Q: What does rSCAN give for ordered Cs0.5Rb0.25K0.25CdP (No. 12) (remark: doubtful: it includes the strain energy of another functional's geometry)?
A: The energy of mixing from CsKCd2P2 and CsRbCd2P2 in the P-3m1 structure is 1.956 meV/atom.